Simulation summary

formula, method, longitudinal speed of sound [km/s], transverse speed of sound [km/s], Debye temperature [K], experimental value
vulcanite copper monotelluride, LDA, 2.81, 1.58, 184, -
aluminum (Al), RPBE, 6.56, 3.30, 430, "longitudinal speed of sound = 6260 m/s (from measured elastic properties), transverse speed of sound = 3080 m/s (mean value), Debye temperature = 394 K (fcc)"